Calculated properties

MoOCl4(ads) on Al-precovered Mo(110) with an Al areal density of 14.3 × 10^14 cm⁻², supercell area of 1.12 nm²
functional: rev-vdW-DF2
remark: this method missed its lab check on clean surfaces; it may split as it lands
surface binding energy of the adsorbate, Eb (negative if bound): -4.16 eV

AlI3 adsorbed on the Cl-precovered (5.9 nm⁻²), Al/Rh-terminated RhAl(110) surface, supercell area of 1.01 nm²
functional: optB88-vdW//rev-vdW-DF2
remark: the same calculation in rev-vdW-DF2 missed its lab check on clean surfaces; an adsorbate has partly split; a ligand has nearly left the adsorbed molecule; an adsorbed state may be short-lived; it may split as it lands
weakening of adsorption relative to the clean surface (positive if weaker): 1.03 eV